First-principles data

Compound & Case & Method & Spin density integrated over the atom's Voronoi cell [electrons] \\
\hline
Si & Cr_Si, charge -1, spin 3/2, about C3v symmetry, nucleus: Si with 3 Si at 2.32 Å and 1 Cr at 2.43 Å, 2.43 Å from the atom with the most spin & DD-PBE0 on HSE06 geometries & 0.014 \\